Compound & Symmetry & Method & N(E) within ~0.4 eV of E$_F$ [states/eV per atom] \\
\hline
monoclinic Au$_6$In$_4$SnBi & #12 & PBE & 0.394 \\